orthorhombic Cd2Zn2SnGeO8 (Pmm2) by GGA-PBE → ΔE_mix vs. Pmma CdZnSnO4 and Pmma CdZnGeO4 7.068 meV/atom